Calculated properties

Ba2TeO [P4/mmm] was studied in PET-MAD-S 1.6 (machine-learned potential) (remark: doubtful: the cell and its end members may not have kept one structure), where its ΔE_mix vs. Fm-3m BaO and Fm-3m BaTe equals 546.1 meV per atom. Ba4TeO3 [Pm-3m] was studied in r2SCANh (remark: doubtful: it includes the strain energy of another functional's geometry), where its ΔE_mix vs. Fm-3m BaO and Fm-3m BaTe equals 568.5 meV per atom. Ba4Te3O [Pm-3m] was studied in HSE (remark: doubtful: it includes the strain energy of another functional's geometry), where its ΔE_mix vs. Fm-3m BaO and Fm-3m BaTe equals 333.7 meV per atom.